r2SCAN meta-GGA run on Y₈AuSe₄S₃ (space group R3̄m, No. 166) finished: bulk elastic modulus = 81 GPa
r2SCAN meta-GGA run on RhIrSi (space group F4̄3m, No. 216) finished: calculated band-gap energy = 0.00 eV
r2SCAN meta-GGA run on Hf₅In₂C₃ (space group R3̄m, No. 166) finished: volume per atom = 16.6 Å³ per atom
r2SCAN meta-GGA run on CaAgAs (space group P6₃mc, No. 186) finished: electron DOS mass m_de = 0.071 m_e, 300 K effective density of conduction-band states N_C = 4.7e+17 per cm³, energy of the next conduction band above the lowest one = 0.40 eV, effective mass of holes = 0.19 m_e, hole DOS mass m_dh = 0.36 m_e, effective density of states in the valence band at room temperature = 5.4e+18 per cm³
r2SCAN meta-GGA run on Sc₆Rh₅Ge (space group Immm, No. 71) finished: volume per atom = 16.9 Å³ per atom
r2SCAN+U run on MgZnMnF6 (space group P-31c) finished: Pugh ratio (K/G) = 2.48, P-wave velocity V_P = 6.05 km s⁻¹, sound velocity v_T (shear mode) = 3.10 km s⁻¹, mean acoustic wave velocity = 3.47 km s⁻¹, Debye temp. = 455 K, lower limit of lattice thermal conductivity = 1.3 W/(m·K)
r2SCAN meta-GGA run on BaRhF5 (space group C2/c) finished: electron DOS mass m_de = 7.0 m_e, 300 K effective density of conduction-band states N_C = 4.6e+20 per cm³, energy of the next conduction band above the lowest one = 1.50 eV, effective mass of holes = 11 m_e, hole DOS mass m_dh = 15 m_e, effective density of states in the valence band at room temperature = 1.5e+21 per cm³
r2SCAN meta-GGA run on SrRuO₄ (space group I4₁/a, No. 88) finished: largest sphere-integrated spin magnetisation = 0.80 μB
r2SCAN meta-GGA run on Li₂Ca₂Ta₃O₁₀ (space group I4/mmm, No. 139) finished: bulk elastic modulus = 129 GPa
r2SCAN meta-GGA run on MnSc₃Se₆ (space group R3̄, No. 148) finished: E_VBM − E_VBM(opposite spin) = 0.25 eV, E_CBM(opposite spin) − E_CBM = 1.18 eV
r2SCAN meta-GGA run on PdPtAgSb (space group F4̄3m, No. 216) finished: volume per atom = 17.3 Å³ per atom
r2SCAN meta-GGA run on BaRh₂In₅ (space group Immm, No. 71) finished: shear modulus G = 26.3 GPa, modulus of elasticity in tension = 68.9 GPa, Poisson's coefficient ν = 0.31, crystal density = 7.88 g/cm³, hydrostatic bulk modulus = 58.5 GPa, Ranganathan–Ostoja-Starzewski anisotropy index = 0.50
r2SCAN meta-GGA run on La₃MnN₅ (space group I4/mcm, No. 140) finished: ΔE_f = -1.25 eV per atom
r2SCAN+U run on Ag3Ni2RhO6 (space group C2/m) finished: average atomic basin volume of silver from Bader analysis = 17.9 Å3, average atomic basin volume of nickel from Bader analysis = 8.2 Å3, average atomic basin volume of rhodium from Bader analysis = 10.7 Å3, average atomic basin volume of oxygen from Bader analysis = 10.7 Å3
r2SCAN meta-GGA run on Hf₂MnGa (space group P4/mmm, No. 123) finished: average atomic basin volume of hafnium from Bader analysis = 15.0 Å3, average atomic basin volume of manganese from Bader analysis = 17.2 Å3, average atomic basin volume of gallium from Bader analysis = 20.0 Å3
r2SCAN meta-GGA run on Sr₆BiAl(BO₃)₆ (space group R3̄, No. 148) finished: principal component of the electric field gradient at the strontium site = -6.75 ×10²¹ V/m², EFG asymmetry parameter η at the Sr site = 0.57, Sr quadrupolar coupling magnitude = 49.7 MHz, highest zero-field quadrupole resonance frequency of the Sr nuclei = 8.07 MHz, principal component of the electric field gradient at the bismuth site = -7.69 ×10²¹ V/m², EFG asymmetry parameter η at the Bi site = 0.00